Calculated properties

[HSE06 ΔSCF on r2SCAN+rVV10 geometries] α-cristobalite SiO₂ (101) with silanol number αOH = 4.9 nm⁻² (single silanols), C atom (in a molecule with no bond to the surface; bonded to 3 H and C; one of 2 alike) of intact adsorbed Hf(MeCp)2Me(OMe), coverage 0.61 per nm² (remark: its lab check passed, but had no case like this): C 1s core-electron binding energy (CEBE) from the adsorbate-free substrate's vacuum level on a scale anchored to one measured line = 290.23 eV